DFT results

| compound | symmetry | system | theory | defect formation energy [eV] |
|---|---|---|---|---|
| TaW3S2Se6 | Pm | neutral Se antisite on the W site (site 2 of 3), 24-atom cell, from the pure elements | rVV10 | 3.4 |